[LAK on r2SCAN geometries] amorphous In2O3, O atom (bonded to 3 In; 3.25 Å from the defect) at an O vacancy (charge +2; the missing O was bonded to 3 In; nearest metals In at 2.1 Å, In at 2.1 Å, In at 2.3 Å, In at 3.5 Å and In at 3.6 Å) (remark: such values missed their lab check; a learned potential made the glass; includes a lasting rearrangement of the glass): ¹⁷O QCC (C_Q) = 5.10 MHz